According to r2SCAN, ordered Sr0.5Ca0.5Te2 (No. 125) has an average volume per atom of 33.4 A^3/atom.